Calculated properties

When a freestanding (112)-oriented tetragonal HfO₂ (P42/nmc) thin film with a thickness of 8 cation layers (Miller indices based on a 3.6 × 3.6 × 5.2 Å unit cell, relaxed in-plane lattice constants, areas taken before relaxation, unpassivated) is calculated with LDA on r²SCAN+rVV10 geometries (remark: not checked against measurements; the film left that phase as it relaxed, and what it became depends on the search), the surface excess energy per unit area relative to the parent crystal, averaged over both sides is 1.405 J m-2, the ΔE_tot w.r.t. the bulk P21/c phase is 513.1 meV per cation and the absolute vacuum-level difference between the two surfaces is 0.01 eV.